At the r²SCAN level, Br segregated at the Σ9 (114)[1-10] symmetric tilt grain boundary in bcc Mo (one impurity atom per 0.84 nm²) (remark: not checked against measurements) shows a free-surface segregation energy from a substitutional site in bulk Mo (negative if bound) (solute at its most stable site on either fracture surface) of -6.69 eV.